Formula  Space group  Case  Functional  Density of states within about 0.2 eV of the Fermi level [states/eV per atom]  Energy relative to the unstrained cell [meV/atom]  Uniaxial stress, positive in tension [GPa]
Ag1 Mg1 Sn2 Sr1  I4̄m2, no. 119  under uniaxial strain of -1.5% in the [001] direction  DFT-PBEsol  0.221  1.540  -1.215